When conduction electrons in Cs3ReO5 (Cmcm, No. 63) is calculated with HSE06 + SOC, the S (900 K, doping 1e+18 cm⁻³) is -740 uV/K, the S (900 K, doping 1e+19 cm⁻³) is -542 uV/K, the S (900 K, doping 1e+20 cm⁻³) is -343 uV/K and the S (900 K, doping 1e+21 cm⁻³) is -145 uV/K. When holes in Cu2ZnSnSeS3 (P1) is calculated with HSE06 + SOC, the S (900 K, doping 1e+18 cm⁻³) is 719 uV/K, the S (900 K, doping 1e+19 cm⁻³) is 527 uV/K, the S (900 K, doping 1e+20 cm⁻³) is 332 uV/K and the S (900 K, doping 1e+21 cm⁻³) is 155 uV/K.